Simulation summary

hexagonal Al<sub>3</sub>AuSc<sub>2</sub> (10-10) surface in P6<sub>3</sub>/mmc, hexagonal, film thickness 9.3 Å by BEEF-vdW => work function 3.76 eV